Compound	Symmetry	System	Theory	Remark	Result
amorphous indium-zinc oxide (1:3 In:Zn)	-	H atom (of a hydroxyl; nearest O at 1.073 and 1.34 Å; its O has Zn at 1.91 Å (which has 4 O), In at 2.16 Å (5 O), In at 2.17 Å (6 O)) at interstitial H (charge +1; as a hydroxyl; nearest metals Zn at 2.4 Å, Zn at 2.5 Å, In at 2.6 Å, In at 2.7 Å and In at 2.7 Å)	LAK on r2SCAN geometries	such values missed their lab check, which had only other elements; a learned potential made the glass	C_Q (e²qQ/h) of ²H 0.071 MHz; quadrupole asymmetry parameter η 0.14
IrSi	No. 62	Mg_i migration, lattice parameters b < a < c	r2SCAN	-	q_Bader(Mg) at the transition state 1.60 e; magnetic moment of Mg at the transition state 0 Bohr magnetons; relaxation volume at the saddle point 18.8 Å^3; minimum Mg-Si distance at the transition state 2.39 angstrom; minimum Mg-Ir distance at the transition state 2.46 angstrom